First-principles data

La6SiP2S3 in C2/m, neutral Si interstitial, 36-atom cell by PBEsol (remark: doubtful: it relaxed to a cell whose proportions differ from the given one's by over 8%) -> N(E) within ~0.4 eV of EF 0.388 states/eV per atom
rock-salt lutetium bismuthide by PBEsol+D3 -> N(E) within ~0.4 eV of EF 0.169 states/eV per atom
Hf2Rh in Fd-3m, Ta substituting for Hf (6-fold site), 1 in 16 by HSE06 -> N(E) within ~0.4 eV of EF 0.635 states/eV per atom
hafnium chromium germanide HfCr3Ge2 in P6_3/mmc, neutral chromium vacancy (7-fold site), supercell size: 36 atoms by r²SCAN (remark: doubtful) -> N(E) within ~0.4 eV of EF 0.432 states/eV per atom, spin polarisation near the Fermi level -49.32 %, net spin magnetic moment per cell 11.96 μB, maximum local spin moment 2.958 μB
strontium triarsenide in C2/m, silicon at the arsenic position (3-fold site), 1 out of 48 by r²SCAN -> N(E) within ~0.4 eV of EF 0.089 states/eV per atom
Ba3Sr3Ca8 in P-1 by r2SCAN+rVV10 -> N(E) within ~0.4 eV of EF 1.254 states/eV per atom
copper indium oxide Cu2InO4 in I4_1/a by MS-PBEl -> N(E) within ~0.4 eV of EF 0.260 states/eV per atom, spin polarisation near the Fermi level 86.52 %, maximum local spin moment 0.325 μB
SrAg6Zn6 intermetallic in C2/m, aluminum at the zinc position (site 1 of 2), 1 out of 12 by r²SCAN -> N(E) within ~0.4 eV of EF 0.300 states/eV per atom